[DFT (r2SCAN)] CaYPt2P2 (space group P-3m1): small-sphere absorption in water over the 400–700 nm range = 25 μm²/μm³, small-sphere absorption in water over the 700–1350 nm range = 6.5 μm²/μm³
[DFT (r2SCAN)] CaY2Au2 (space group P4/mbm): hyperbolic window width = 0.00 eV, average interband ε₂ between 800 and 2500 nm = 37
[DFT (r2SCAN)] NbFeGe (space group Amm2): stiffness coefficient c11 = 232 GPa, stiffness coefficient c12 = 149 GPa, stiffness coefficient c13 = 132 GPa, stiffness coefficient c22 = 273 GPa, stiffness coefficient c23 = 110 GPa, stiffness coefficient c33 = 271 GPa
[r²SCAN+rVV10] BaSrPt (space group C2/m): interband contribution to ε2 at 0.5 eV = 35, interband contribution to ε2 at 0.75 eV = 25, interband contribution to ε2 at 1 eV = 18, interband contribution to ε2 at 1.25 eV = 15, interband contribution to ε2 at 1.5 eV = 13, interband contribution to ε2 at 2 eV = 6.1